(013) MnPd$_2$ surface in Pnma by PET-MAD, on structures that it relaxed and DFT didn't (remark: on (013), nearest to Mn) -> CO$_2$ dissociation barrier from the adsorbed state, with energies and relaxed structures from a machine-learned interatomic potential 0.56 eV, transition-state energy for CO$_2$ dissociation (MLIP energies and geometries) -1.28 eV, machine-learned force field (MLFF) energy of side-by-side CO$_2$ dissociation products at MLFF-optimized geometries -2.53 eV